Computed values

crystal	space group	case	method	result
Al4NiPt2Ir	Pmm2	-	GGA-PBEsol	lattice constant a 2.961 Å; lattice constant b 4.270 Å; lattice constant c 8.548 Å
rock-salt PbSe	Fm-3m	(110) surface, 8.6 Å film	GGA-PBEsol	surface energy 0.36 J/m2